We ran HSE on interstitial N atom in the vicinity of the SiO$_2$/Si$_3$N$_4$ interface (host: amorphous Si$_3$N$_4$, depth from interface 1: 1.3 Å, coordination at charge +1: 1 N + 1 Si, at charge -1: 1 N + 2 Si) (remark: one site in one model; the glass itself may hold the carrier; this method missed its lab check) and found that its trap energy E$_T$ − E$_V$ for the +1/0 transition, with respect to the a-Si$_3$N$_4$ valence band is 0.70 eV, its trap depth below the conduction band of amorphous Si$_3$N$_4$, +1/0 transition is 3.74 eV, its trap energy E$_T$ − E$_V$ for the +1/0 transition, with respect to the a-SiO$_2$ valence band is 3.12 eV and its trap depth below the conduction band of amorphous SiO$_2$, +1/0 transition is 4.35 eV.